Calculated properties

## double perovskite La2MgZrO6
r²SCAN results
calculated minimum direct band gap: 4.81 eV

## KLa2PTe2 (#164)
HSE06 results
calculated minimum direct band gap: 1.70 eV
calculated SOC-corrected band gap: 0.92 eV

## Bi2OF4 (#15)
HSE06 results
calculated minimum direct band gap: 5.83 eV

## TaO2I (#63)
HSE06 results
calculated minimum direct band gap: 1.88 eV
calculated SOC-corrected band gap: 1.51 eV

## La4Y2O9 (#12), no spin
r²SCAN results
calculated minimum direct band gap: 4.35 eV

## RbB4CN3 (C2/c)
HSE06 results
calculated minimum direct band gap: 2.21 eV
calculated SOC-corrected band gap: 2.21 eV

## RbVO2 (#166)
r²SCAN results
calculated minimum direct band gap: 0.40 eV

## Ba2BiInS5 (#62)
HSE06 results
calculated minimum direct band gap: 3.06 eV
calculated SOC-corrected band gap: 2.64 eV
observed: Ba2BiInS5 (Cmc21): optical gap = 1.55 eV (powder, 298 K, diffuse reflectance)

## RbLaZnTe3 (C2/m)
r²SCAN results
calculated minimum direct band gap: 1.97 eV

## Zn24Se6S17 (#6)
r2SCANh results
calculated minimum direct band gap: 2.86 eV
volumetric mass density: 4.50 g/cc
decomposition energy ΔE_d (compound minus competing phases): 41 meV/atom

## Be4HfO6 (I-42m)
HSE06 results
calculated minimum direct band gap: 4.76 eV
calculated SOC-corrected band gap: 4.28 eV

## OsAs2Se (P21/c)
HSE06 results
calculated minimum direct band gap: 0.40 eV
calculated SOC-corrected band gap: 0.47 eV